Computed values

Formula  Symmetry  Case  Functional  Remark  Result
ordered TaTe₁.₅Se₀.₅  P3̄m1  -  HSE06+D3(BJ)  -  density of states within about 0.4 eV of the Fermi level 0.437 states/eV per atom; energy of mixing from TaSe2 and TaTe2 in the P-3m1 structure 9.852 meV/atom
Ni4BiP3Te4  P3m1  -  r2SCAN+rVV10  -  density of states within about 0.4 eV of the Fermi level 0.452 states/eV per atom; highest zone-centre vibration of the computed cell 300.5 cm⁻¹; energy of mixing from NiPTe and NiBiTe in the P3m1 structure 7.295 meV/atom
VPd  P2/m  -  r2SCAN+rVV10  doubtful: the cells may differ in a second way, such as a distortion that only some of them made, so their differences needn't come from the stated change  density of states within about 0.4 eV of the Fermi level 0.926 states/eV per atom
ScTiFe₂Re₂  Imm2  -  r2SCAN+rVV10  doubtful  density of states within about 0.4 eV of the Fermi level 0.665 states/eV per atom; spin polarisation near the Fermi level 17.88 %; largest spin moment on one atom 2.499 μB
Au₃Co₂NiO₆  C2/m  -  r2SCAN+rVV10  not the ground state  density of states within about 0.4 eV of the Fermi level 0.350 states/eV per atom; spin polarisation near the Fermi level 34.61 %; largest spin moment on one atom 1.413 μB
MnPt₂Ni₂  C2/m  -  DFT (PBEsol)  -  density of states within about 0.4 eV of the Fermi level 1.394 states/eV per atom; spin polarisation near the Fermi level -4.27 %; highest zone-centre vibration of the computed cell 315.6 cm⁻¹; largest spin moment on one atom 2.830 μB
Sn₇Ge₃PbSi  P3m1  pressurized to 3 GPa  DFT (LDA)  -  density of states within about 0.4 eV of the Fermi level 0.065 states/eV per atom
AlB₂N₂P  P3m1  -  DFT (LDA)  -  density of states within about 0.4 eV of the Fermi level 0.073 states/eV per atom
Ca₂Ni₄B₄ON  Cmmm  -  optB88-vdW  -  density of states within about 0.4 eV of the Fermi level 0.390 states/eV per atom
HfSeTe  P3m1  -  rVV10  -  density of states within about 0.4 eV of the Fermi level 0.214 states/eV per atom
ZrNbRuN3  P6322  -  HISS  -  density of states within about 0.4 eV of the Fermi level 0.452 states/eV per atom
zinc metal (Zn)  Fm3̄m  -  optB88-vdW  -  density of states within about 0.4 eV of the Fermi level 0.317 states/eV per atom